DFT results

## ReNbS4, Ta dopant on a Nb site in a sheet, doped with 16.7% tantalum
DFT-PBE results
electron affinity χ: 4.33 eV

## CuAl3 [P4/mmm], In substituting for Al (next to 12 Al), 1 in 24
PBEsol+D3(BJ) results
remark: doubtful: it includes the strain energy of another functional's geometry
substitution energy: 0.67 eV